Calculated properties

Formula & Symmetry & Case & Theory & Remark & ΔV/V_0 [%] \\
\hline
γ-MnS & #186 & 0.5 GPa & GGA-PBEsol & not the ground state & -1.100 \\